When NaHS [I4/m] (-2.4% isotropic strain within the (001) plane) is calculated with PBE0, the calculated VBM–CBM gap is 4.69 eV.
When LaNi3Cu2 [P6/mmm] (+2.4% biaxial strain in the (0001) plane) is calculated with PBEsol, the density of states within about 0.2 eV of the Fermi energy is 0.592 states/eV per atom, the E_strain is 12.36 meV atom⁻¹ and the mean in-plane normal stress in the tension-positive convention is 5.603 GPa.
When Ni2In3 [P-3m1] is calculated with LDA, the density of states within about 0.2 eV of the Fermi energy is 0.338 states/eV per atom.
When Sc3LuO6 [R3] (keeping the LaSc3O6 lattice) is calculated with HLE16, the mean electronic dielectric constant ε∞ is 4.339, the long-wavelength index of refraction (isotropic average) is 2.083 and the birefringence (ne − no) is -0.091.
We ran GAM on ZrSe2I2 [C2/m] and found that its calculated minimum direct band gap is 1.141 eV.
When Pt2Co2Y4BC [I4/mmm] is calculated with PBEsol, the volume per atom is 17.5 Å3/atom.
We ran PET-OMat-S (machine-learned potential) on ZnPd5Se [P4/mmm] and found that its lowest zone-center optical phonon frequency (negative if imaginary) is 76.92 cm^-1.
We ran rVV10 on PtReHfSe6 [P3m1] (keeping the HfZrPtSe6 lattice) and found that its density of states within about 0.2 eV of the Fermi energy is 0.408 states/eV per atom, its spin polarisation of the electronic states near the Fermi level is 37.69 % and its largest local spin magnetic moment μ_spin is 0.911 μ_B.